RPBE gives a single Ru adatom at a close-packed step of Au(100) (remark: the same calculation in r2SCAN+rVV10 missed its lab check on metal adatoms; the adatom is metastable, as it's lower once it enters or rearranges the surface) an adatom adsorption energy at the lower step edge, referenced to the isolated atom (negative if bound) of -3.299 eV. RPBE predicts that a single W atom adsorbed at the B step edge (triangular microfacet) of Ag(111) (remark: the same calculation in r2SCAN+rVV10 missed its lab check on metal adatoms; the adatom is metastable, as it's lower once it enters or rearranges the surface) has an adatom adsorption energy at the lower step edge, referenced to the isolated atom (negative if bound) of -2.633 eV. r²SCAN+rVV10 gives a single Zr adatom at a close-packed step of V(110) (remark: this method missed its lab check on metal adatoms) an adatom adsorption energy at the lower step edge, referenced to the isolated atom (negative if bound) of -6.218 eV. r²SCAN+rVV10 gives a single W adatom at a B step (with a triangular microfacet) of Mg(0001) (remark: this method missed its lab check on metal adatoms; the adatom is metastable, as it's lower once it enters or rearranges the surface; functionals disagree on its spin) an adatom adsorption energy at the lower step edge, referenced to the isolated atom (negative if bound) of -3.440 eV. r²SCAN+rVV10 gives a single Sb adatom at a close-packed step of Rh(100) (remark: not checked against measurements; the program warned about an electronic state; the slab's magnetism may be an artefact) an adatom adsorption energy at the lower step edge, referenced to the isolated atom (negative if bound) of -5.801 eV. r²SCAN+rVV10 gives a single Co adatom at an A step (with a square microfacet) of Re(0001) (remark: this method missed its lab check on metal adatoms; functionals disagree on its spin) an adatom adsorption energy at the lower step edge, referenced to the isolated atom (negative if bound) of -5.113 eV. RPBE predicts that a single Ta adatom at a close-packed step of Ir(100) (remark: the same calculation in r2SCAN+rVV10 missed its lab check on metal adatoms) has an adatom adsorption energy at the lower step edge, referenced to the isolated atom (negative if bound) of -8.885 eV. r²SCAN+rVV10 gives a single Hf adatom at a B step (with a triangular microfacet) of Ru(0001) (remark: this method missed its lab check on metal adatoms; the slab's magnetism may be an artefact) an adatom adsorption energy at the lower step edge, referenced to the isolated atom (negative if bound) of -8.045 eV. r²SCAN+rVV10 gives a single Pd adatom at a close-packed step of Cu(100) (remark: this method missed its lab check on metal adatoms) an adatom adsorption energy at the lower step edge, referenced to the isolated atom (negative if bound) of -4.473 eV. r²SCAN+rVV10 gives a single Fe atom adsorbed at the B step edge (triangular microfacet) of Zn(0001) (remark: this method missed its lab check on metal adatoms; a lower site may have been missed; the adatom is metastable, as it's lower once it enters or rearranges the surface) an adatom adsorption energy at the lower step edge, referenced to the isolated atom (negative if bound) of -3.460 eV. RPBE predicts that a single Al atom adsorbed at the B step edge (triangular microfacet) of Hf(0001) (remark: the same calculation in r2SCAN+rVV10 missed its lab check on metal adatoms) has an adatom adsorption energy at the lower step edge, referenced to the isolated atom (negative if bound) of -3.890 eV. RPBE predicts that a single Hf adatom at a close-packed step of Mo(110) (remark: the same calculation in r2SCAN+rVV10 missed its lab check on metal adatoms) has an adatom adsorption energy at the lower step edge, referenced to the isolated atom (negative if bound) of -6.403 eV. r²SCAN+rVV10 predicts that a single Ta atom adsorbed at the B step edge (triangular microfacet) of Pt(111) (remark: this method missed its lab check on metal adatoms; the adatom is metastable, as it's lower once it enters or rearranges the surface; the slab's magnetism may be an artefact) has an adatom adsorption energy at the lower step edge, referenced to the isolated atom (negative if bound) of -9.557 eV. RPBE predicts that the Pd monomer at an A step (square microfacet) on Os(0001) (remark: the same calculation in r2SCAN+rVV10 missed its lab check on metal adatoms) has an adatom adsorption energy at the lower step edge, referenced to the isolated atom (negative if bound) of -4.127 eV.